We ran r²SCAN on the (10-13) surface of Mg2Au3Ga (space group P-3m1) and found that its surface energy γ is 0.82 J m⁻².
We ran r²SCAN on the (0001) surface plane of CrLaTeO₆ (space group #163) and found that its surface energy γ is 1.39 J m⁻².
We ran r2SCAN+U on the (100) surface plane of FeSrSbO₅ (space group #15) and found that its surface energy γ is 1.05 J m⁻².
We ran r2SCAN+rVV10 on the (101) surface of In2TeS2 (space group I41md) (remark: may be polar) and found that its surface energy γ is 0.58 J m⁻².